Formula  Space group  System  Theory  Remark  Result
Cu<sub>2</sub>Ga<sub>2</sub>SSe<sub>3</sub>  P1  -  PET-OMat-S+D3(BJ) (machine-learned potential)  without LO-TO splitting  top optical phonon 329 cm⁻¹
Rb2MgCdF6  Fm-3m  -  SevenNet-l3i5+D3(BJ) (machine-learned potential)  -  bulk modulus 65 GPa
ScAgIn2  Fm-3m  -  SevenNet-l3i5 (machine-learned potential)  -  volume 21.6 Å³ per atom
MoPd  Pmma  -  PET-OMAD-S (machine-learned potential)  -  energy of formation -0.03 eV per atom
GaSF  P3m1  -  vdW-DF2  -  mean electron mass 0.27 electron masses
MgTa2S4  Imm2  -  HSE06 hybrid DFT  -  energy of formation -1.30 eV per atom
Pb3CdSe4  P4/mmm  -1.5% uniaxial strain along [110]  r2SCAN meta-GGA  -  energy relative to the unstrained cell 2.566 meV/atom; uniaxial stress, positive in tension -1.914 GPa
Ge<sub>6</sub>Si<sub>5</sub>C<sub>3</sub>  Cm  uniaxial strain ε = +2% along [001]  r2SCAN meta-GGA  -  lattice constant a 25.58 Å; lattice constant b 3.569 Å; lattice constant c 5.258 Å; density 4.322 g/cm³; mean distance to the nearest neighbour 2.075 Å; shortest distance from Si to its first shell of neighbours 1.917 Å